First-principles data

Pb3Hg2S3Te2 [R3m] by HSE06 → formation energy -0.29 eV per atom
rhombohedral Hg5SSe2Te2 [R3m] by PET-OMAD-S+D3(BJ) (machine-learned potential) → formation energy -0.09 eV per atom
monoclinic Zn2MgC3N6 [C2/m] by r2SCAN → formation energy -0.34 eV per atom
cubic zirconium disulfide [Fd-3m] by WC (remark: doubtful: it includes the strain energy of another functional's geometry) → formation energy -1.70 eV per atom; vs lab value: ZrS2 (hexagonal, P-3m1): formation enthalpy -577.4 kJ/mol, or -1.995 eV/atom (298 K)
rhombohedral ordered PbS0.2Te0.8 [R-3m] by MACE-MPA-0 (machine-learned potential) → formation energy -0.44 eV per atom
Ba2PdAuP2 [P-6m2] by MACE-MPA-0 (machine-learned potential) → formation energy -0.91 eV per atom
orthorhombic Al2GaAs2Sb [Imm2] by PBEsol → formation energy -0.29 eV per atom
tetragonal VGeAs [I4mm] by RPA@r2SCAN → formation energy -0.19 eV per atom
tetragonal Cr2AgScO8 [I-4m2] by PBEsol → formation energy -1.91 eV per atom
InGa3Sb2As2 [Pm] by r2SCAN+SOC → formation energy -0.28 eV per atom
rhombohedral FeF3 [R-3c] by r2SCAN (remark: not the ground state) → formation energy -2.57 eV per atom; vs lab value: formation enthalpy -1042 kJ/mol (trigonal)
TaV3Mo4 [Pmmm] by PET-OMat-S (machine-learned potential) → formation energy -0.10 eV per atom
Ca2Pd2Si [Immm] by HSE06 (remark: doubtful: it includes the strain energy of another functional's geometry) → formation energy -0.84 eV per atom
double perovskite TiLa2MgO6 by HSE06 → formation energy -3.40 eV per atom
monoclinic Sb4Se4BrCl3 [Cm] by r2SCAN+D3(BJ) → formation energy -0.59 eV per atom
orthorhombic AlGaZn2Ca [Imm2] by WC (remark: doubtful: it includes the strain energy of another functional's geometry) → formation energy -0.35 eV per atom